Sn at the Σ7 (0001) twist grain boundary in hcp Ru, substituting for Ru, 2.26 solute atoms per nm²
functional: DFT (r2SCAN)
remark: the solute changed the boundary's structure
d_min(Sn-Ru): 2.74 Å
Sn solute Bader net charge: 0.54 e
Δδn (normal expansion, relative to clean GB): 0.11 Å